[LDA] Ag2HgSiSe3Te [Cm, no. 8], +1.5% biaxial strain in the (001) plane: DOS near E_F (about ±0.2 eV) = 0.065 states/eV per atom, strain energy = 1.549 meV/atom, average in-plane normal stress (+ tensile, − compressive) = 0.631 GPa
[BEEF-vdW] V3Pd2 [I4/mmm]: DOS near E_F (about ±0.2 eV) = 0.916 states/eV per atom
[PBEsol] WCo4Al3 [I4/mmm, no. 139]: DOS near E_F (about ±0.2 eV) = 0.494 states/eV per atom, spin polarization ratio near the Fermi energy = 21.50 %, Hill shear modulus = 108.0 GPa, E_VRH = 276.3 GPa, C11 = 379.4 GPa, C12 = 90.12 GPa
[mBEEF] Mo3AsP2 [P-6m2, no. 187]: DOS near E_F (about ±0.2 eV) = 0.383 states/eV per atom
[HISS] NbMo4Pt2Cu [P-4m2, no. 115]: DOS near E_F (about ±0.2 eV) = 0.479 states/eV per atom
[r2SCAN] CoZn [Pm-3m, no. 221]: DOS near E_F (about ±0.2 eV) = 1.561 states/eV per atom, average electron speed at the Fermi level = 2.534 10⁵ m/s, spin polarization ratio near the Fermi energy = -72.52 %
[rMS-RPBEl] NbAu3 [P63/mmc]: DOS near E_F (about ±0.2 eV) = 0.917 states/eV per atom
[PBEsol] Rh5Pt [P4/mmm, no. 123]: DOS near E_F (about ±0.2 eV) = 1.378 states/eV per atom, direction-averaged ω_p = 8.803 eV, in-plane Drude plasma frequency = 9.010 eV, Drude plasma energy ħω_p along the c axis = 8.375 eV, orientation-averaged ρλ product = 3.660 10⁻¹⁶ Ω m², basal-plane ρλ = 3.470 10⁻¹⁶ Ω m²